Simulation summary

a mean-field microkinetic model on rev-vdW-DF2 (worse than guessing on published processes) gives thermal ALD of Ni on Ni(111) from Ni(tmeda)Cl₂, then NH₃ (doses: 10 Pa for 2 s then 100 Pa for 10 s, with 5 s purges, tmeda: tetramethylethylenediamine) (remark: this model missed its lab check; depends on steps whose barriers are unknown; the model has no sink for the precursor's carbon, so any that stays limits growth; saturation is unsure, as dense layers rebuild the surface; self-limited growth) a net Ni growth per cycle at 300 °C of 0.26 atoms/nm² and a net Ni growth per cycle at 400 °C of 1.4 atoms/nm².